| crystal | space group | case | method | remark | result |
|---|---|---|---|---|---|
| amorphous In-Ga-Zn oxide (In:Ga:Zn = 2:1:1) | - | Ga atom (with a share of the trapped electrons; neighbours O at 1.88, 1.92 and 1.99 Å; nearest metal Zn at 2.55 Å; 1.58 Å from the defect) at an O vacancy holding one H (charge -1; as H on metal; the missing O was bonded to 1 Ga and 2 Zn; nearest metals Zn at 1.6 Å, Ga at 1.6 Å, Zn at 2.2 Å, Zn at 2.6 Å and In at 3.3 Å) | r²SCAN ΔSCF | not checked against measurements; a learned potential made the glass; the structure isn't a minimum in HSE06; it may ionize in a larger cell; metals trap two of the electrons, and in HSE06 such forms are almost never as stable as charge +1; without the cell's charged background, about 0.2 eV higher per unit of positive charge | core-electron binding energy shift ΔCEBE of Ga 2p from the Ga mean in the defect-free film -0.71 eV |
| an isolated pair of neutral He and Na atoms | - | lowest electronic state found, positive if the Na end is positive | scalar-relativistic r²SCAN | - | dipole moment at R = 2 Å -2.33 D; dipole moment at R = 2.2 Å -2.03 D; dipole moment at R = 2.4 Å -1.71 D; dipole moment at R = 2.6 Å -1.39 D; dipole moment at R = 2.8 Å -1.11 D; dipole moment at R = 3 Å -0.86 D |
| amorphous SiO₂ surface with an OH density of 4.1 nm⁻² | - | RuO4 adsorbed on a full inhibitor layer of trimethoxy(phenyl)silane (bound by SiPh(OMe)3 + H* → SiC8H11O2* + CH4O; 2.1 per nm²), 1.45 nm² supercell | r²SCAN+rVV10 | one patch of a glass that a learned potential made; the slab has a lower form | smallest separation between an Ru atom of the molecule and an O atom of an inhibitor 3.37 Å; Ru height of the precursor above the pristine layer's top heavy atom -1.2 Å; sum of the Bader net atomic charges over the adsorbed molecule -0.04 e |
| gaseous Ti(OiPr) | - | name: isopropoxotitanium | PBE0-D3(BJ)//ωB97X-D3(BJ) | not checked against measurements | vertical detachment energy (VDE) of the anion 0.67 eV |
| gas-phase dissociation SF4Br⁺ (in loosely held pieces) → SF4⁺ + Br | - | - | ωB97M-V//ωB97X-D3(BJ) | not checked against measurements | dissociation energy (T = 0 K) 2.45 eV |
| amorphous InGaZnO_x (In/Ga/Zn molar ratio 4/2/3) | - | O atom (bonded to 2 In, 1 Ga and 1 Zn; 3.40 Å from the defect) at interstitial H (charge -1; as H on metal; nearest metals In at 1.7 Å, In at 2.1 Å, Zn at 2.9 Å, Ga at 3.0 Å and In at 3.1 Å) | LAK on r²SCAN geometries | such values missed their lab check; a learned potential made the glass; usually not the lowest form at this charge | nuclear quadrupole coupling constant C_Q of ¹⁷O -2.25 MHz |
| a-IrSi | - | melt-quenched, static structure | LDA + Kubo-Greenwood on PBEsol geometries | the same calculation in r2SCAN missed its lab check on glasses; the true value may be far higher, owing to localization; a learned potential made the glass | electrical resistivity in the T → 0 limit 370 uOhm cm |
| diamond cubic Si | Fd-3m | interstitial vanadium (V, which isn't a vacancy), charge +1, spin 2, about D2d symmetry, nucleus: Si with 4 Si at 2.33 to 2.41 Å and 1 V at 2.48 Å, 2.48 Å from the atom with the most spin, mean of 4 alike | DD-PBE0 on HSE06 geometries | the ground state is unsure; the isotropic part lacks core polarization | A_iso(²⁹Si) 8.11 MHz; b(²⁹Si) (A∥ = a + 2b) -1.76 MHz |
| Ruddlesden-Popper phase Sr₃Hf₂O₇ | - | (001)-oriented film under -2% biaxial strain, space group C2/c, axes of the ideal Ruddlesden-Popper cell with a ≤ b, single domain, 0 K, constant strain | r²SCAN+rVV10 with PBEsol's Born charges and ε∞ | not checked against measurements | through-thickness large-signal dielectric constant κ for a ±1 MV/cm field swing 16.5; P_ind normal to the film (E = 1 MV/cm) 1.37 μC/cm2; energy-storage density W at 1 MV/cm normal to the film 0.68 J/cm³ |
| gaseous SbOBr2⁺ | - | singlet, rearranged, cation of: dibromooxoantimony | ωB97X-D3(BJ) | - | stockholder (Hirshfeld) charge on Sb 0.79 e; stockholder (Hirshfeld) charge on O -0.21 e; least positive Hirshfeld charge at a single Br center 0.07 e; max. Hirshfeld charge on one Br atom 0.35 e |
| HfZrO4 | Pc | vacancy of Hf, polar orthorhombic phase, Hf and Zr in alternate (001) planes, charge -1, spin 1/2, about C1 symmetry, nucleus: Zr with 7 O at 2.05 to 2.33 Å, 4.18 Å from the atom with the most spin | DD-PBE0 on HSE06 geometries | the state is in doubt; the isotropic part lacks core polarization | ⁹¹Zr anisotropic hyperfine coupling constant b (A∥ = a + 2b) -0.18 MHz |
| Mo2C | Pbcn | Cu on C's site, rich limits set by the pure elements or spontaneous vacancies, ignoring other compounds | RPBE on r²SCAN geometries | not checked against measurements | solution energy of Cu under Mo-rich conditions, relative to bulk Cu 4.01 eV; solution energy of Cu under C-rich conditions, relative to bulk Cu 4.56 eV |
| Al(CH₃CH(CH₂)CH₃)3* on Al/Co-terminated CoAl(110) | - | - | detailed balance with unit sticking on optB88-vdW//rev-vdW-DF2 | the same calculation in rev-vdW-DF2 missed its lab check on binding energies; some starts fell apart, so it may be short-lived | log10 of the desorption rate constant in s⁻¹ at 200 °C -1.0; log10 of the desorption rate constant in s⁻¹ at 300 °C 2.5; log10 of the desorption rate constant in s⁻¹ at 400 °C 5.0 |
| TiF₄/C54-TiSi₂(001) adsorption system with a bare substrate | - | not dissociated, surface concentration 0.64E14 cm-2 | rev-vdW-DF2 | not checked against measurements; the thin slab distorts; the surface is metastable, as it has a lower form | electronic adsorption energy ΔE_ads, exothermic negative -2.45 eV |
| TiN (titanium nitride) | Fm3̄m | free-standing [100] nanowire (d = 0.96 nm), modeled as a periodic Ti₁₆N₁₆ cell of 32 atoms | RPBE on rescaled r²SCAN geometries | not checked against measurements | excess energy with respect to bulk at 0 K 0.343 eV atom⁻¹; surface excess energy based on nominal area at 0 K 1.36 J/m^2 |
| ZnO (hexagonal, P63mc) with 2.78% H occupancy on the O site (1.2×10²¹ cm⁻³) | - | ordered neutral dopants, r2SCAN lattice parameters of the pristine host, site symmetry 3m, spin-orbit coupling neglected | TASK on r²SCAN geometries | not checked against measurements; another form is close in energy, and other methods may prefer it | electron Fermi energy (E_F − E_c) from the unperturbed host band structure at the same carrier concentration 1.139 eV; rigid-band density of states at the Fermi level of the undoped host at the same electron concentration 2e+21 per eV per cm³ |
| RhF(CO)₂⁺ + CO + 2e⁻ channel in electron ionization of gas-phase RhF(CO)₃ | - | - | PBE0-D3(BJ)//ωB97X-D3(BJ) | not checked against measurements | 0 K thermochemical limit for the reaction 10.73 eV |
| amorphous HfO2 with 6.7 OH per nm² | - | (dimethylamino)trimethylsilane adsorbed, 1.19 nm² cell | r²SCAN+rVV10 | not checked against measurements; one patch of a glass that a learned potential made | ΔE_ads for the molecularly adsorbed state (negative = stable) -1.17 eV |
| amorphous InGaZnO₄ | - | H atom (neighbours Ga at 1.90 Å (which has 4 O), In at 1.97 Å (5 O); nearest O at 2.48 and 2.61 Å) at an O vacancy holding one H (charge +1; as H on metal; the missing O was bonded to 1 In and 2 Ga; nearest metals Ga at 1.9 Å, Ga at 2.1 Å, In at 2.3 Å, Zn at 2.8 Å and Zn at 3.1 Å) | r²SCAN | such values missed their lab check, which had only other elements; a learned potential made the glass; includes a lasting rearrangement of the glass | C_Q(²H) 0.045 MHz; quadrupolar asymmetry parameter η_Q 0.21 |
| an extra Ca atom in hydrogenated amorphous silicon nitride (SiN:H) with 20% H | - | charge +2, Fermi level at mid-gap, mean over cells' lowest sites | PBEsol on r²SCAN geometries | not checked against measurements; the glass is a bond-switching model; the guest binds to a flaw of the glass in some cells | heat of solution relative to bulk Ca -1.52 eV; E_sol (ref. free Ca atom) -3.63 eV |
| polar orthorhombic (Pca21) Hf₀.₅Zr₀.₅O₂ | - | biaxially strained (+3%) (011) film, one Hf₁₆Zr₁₆O₆₄ special quasi-random supercell, monodomain state, direction 1 the long axis and direction 3 the polar axis, with P measured from fluorite | DFT-LDA | not checked against measurements | piezoelectric coefficient e33 -1.89 C/m²; piezoelectric coefficient e31 -2.85 C/m²; piezoelectric coefficient e32 -2.07 C/m²; piezoelectric coefficient e15 -0.54 C/m²; piezoelectric coefficient e24 0.66 C/m² |
| interstitial F in amorphous In2O3 | - | at a site where it rests at charge -1 as a fluoride ion, with F bonded to In at 2.23 Å, In at 2.40 Å, In at 2.41 Å, In at 2.58 Å, Fermi level at the conduction band minimum, against ½F2 | r²SCAN | a learned potential made the glass; not checked against measurements; one site in one model | formation energy of the defect in the -1 charge state -3.31 eV |
| the gas-phase dissociative ionization e⁻ + CF3OCH3 → CF3O + CH3⁺ + 2 e⁻ | - | parent molecule: methyl trifluoromethyl ether | ωB97M-V//ωB97X-D3(BJ) | - | 0 K thermochemical limit for the reaction 13.85 eV |
| a-TiO₂ | - | reaction Ti-O + H2O → Ti-OH + H-O of one molecule with one Ti-O bond, single typical site: bond length 1.92 Å, Ti under attack with 6 O neighbors, departing O with 3 Ti neighbors and angles to the bond of 97° and 155° | r²SCAN+rVV10 | this method missed its lab check on reaction energies; a learned potential made the glass; other bonds change too; the search is unsure in glasses with a metal; the attacked bond doesn't fully break | Δ_rE relative to the infinitely separated molecule and glass, negative if exoergic 0.27 eV |
| SiO2 on Si(001) under 1.5% biaxial tension | - | O atom (bonded to 2 Si at 1.63 to 1.65 Å with an angle of 132°; 3.4 Å from the defect's centre; 1.7 Å into the amorphous SiO2 from the interface) at an O vacancy (charge 0; 0.3 Å into the Si from the interface) in a stack | PBEsol ΔSCF on HSE06 geometries | atoms' shifts narrowly missed their lab check; one small model of the interface | ΔBE (O 1s, same atom, with defect minus without) 0.02 eV; contribution of initial-state effects to the oxygen 1s XPS shift compared with the same atom without the defect 0.05 eV; screening part of the defect-induced O 1s core-level shift (same atom, with vs. without the defect) -0.03 eV |
| gas-phase dissociative electron attachment e⁻ + Si(NMe2)(OMe) → Si(OMe)⁻ + NMe2 | - | - | r²SCAN-D4//ωB97X-D3(BJ) | not checked against measurements | 0 K thermochemical limit for the reaction 3.09 eV |
| gas-phase dissociation B(tBu)Cl2⁺ → B(tBu)Cl⁺ + Cl | - | - | ωB97M-V//ωB97X-D3(BJ) | not checked against measurements | dissociation energy (T = 0 K) 1.93 eV |
| β-Si3N4(0001) with 6.0 NH2 and 6.0 NH per nm² | - | reaction N-SiH3* + NH3 → N-SiH2(NH2)* + H2 (co-reactant's ligand exchange; following N-H* + SiH3(NiPr2) → N-SiH3* + HNiPr2; the grafted Si is bonded to one NH of the surface), 1.50 nm² cell | transition-state theory on r²SCAN+rVV10 | this method missed its lab check on barriers | base-10 logarithm of the per-site rate (s⁻¹, per free site) of barrier crossing from the gas at 1 Torr and 100 °C -14.7; base-10 logarithm of the per-site rate (s⁻¹, per free site) of barrier crossing from the gas at 1 Torr and 200 °C -11.5; base-10 logarithm of the per-site rate (s⁻¹, per free site) of barrier crossing from the gas at 1 Torr and 300 °C -9.4; base-10 logarithm of the per-site rate (s⁻¹, per free site) of barrier crossing from the gas at 1 Torr and 400 °C -7.9; log k (base 10, s⁻¹) referenced to the adsorbed state, T = 100 °C -8.4; log k (base 10, s⁻¹) referenced to the adsorbed state, T = 200 °C -4.7 |
| In-doped wurtzite GaN with In on 41.7% of cation sites | - | zero stress, one Ga₂₈In₂₀N₄₈ special quasirandom structure (SQS) | r²SCAN+rVV10 | - | mean Bader charge on Ga atoms 1.65 e; mean Bader charge on In atoms 1.56 e; mean Bader charge on N atoms -1.62 e |
| substrate-free ZrO₂ film 6 cation layers thick, cut parallel to the (011) plane of the monoclinic P21/c crystal | - | unpassivated | r²SCAN+rVV10 | not checked against measurements | ECN of cation layer 1 from each surface, averaged over the two sides 5.2; ECN of cation layer 2 from each surface, averaged over the two sides 6.45; ECN of cation layer 3 from each surface, averaged over the two sides 6.8 |
| Ge (germanium) | Fd3̄m | PKA on the Ge sublattice, E_PKA = 51.4 eV, one run, T = 0 K, 144 atoms, CN = 4 (Ge), initial velocity along [-0.04 -0.73 1], 35° off the PKA→bonded neighbor vector, impact parameter b = 0.6 Å to Ge 4.0 Å ahead | RPBE on r²SCAN geometries | not checked against measurements | trajectory maximum of E_pot − E_pot(perfect crystal) 32.13 eV |
| gaseous TiBr | - | name: titanium monobromide | ωB97X-D3(BJ) | - | stockholder (Hirshfeld) charge on Ti 0.29 e; stockholder (Hirshfeld) charge on Br -0.29 e; Hirshfeld spin population ρ_spin(Ti) 2.94; Hirshfeld spin population ρ_spin(Br) 0.06 |